Sc3Ru2IrAl3 (P-62m), (10-10) face, 17.6 Å slab; N12; density of states within about 0.2 eV of the Fermi energy: 0.615 states/eV per atom
MoPd3 (R-3m), (11-20) surface, 8.2 Å film; vdW-DF-cx; density of states within about 0.2 eV of the Fermi energy: 1.059 states/eV per atom